According to r²SCAN, Pd₅Ag₂Au₂ [P1̄] has a volume of 16 A^3/atom.
At the r2SCAN+U+rVV10 level, RbPbTiCl₆ [P1] shows a volume of 26 A^3/atom.
According to r²SCAN, CsCl-type lithium auride [Pm3̄m] has a volume of 15 A^3/atom.
At the r2SCAN+U level, MnAlGeO₅ [Pnnm] shows a volume of 12 A^3/atom.
According to r²SCAN, Ti2NbCu [P4/mmm] has a volume of 16 A^3/atom.
At the r²SCAN level, MgTi₄S₈ [R3̄m] shows a volume of 19 A^3/atom.
At the r²SCAN level, K₃PuF₆ [P2₁/c] shows a volume of 19 A^3/atom.
According to r2SCAN+rVV10, C₉H₁₃Cl₃N₂O [P1̄] has a volume of 11 A^3/atom.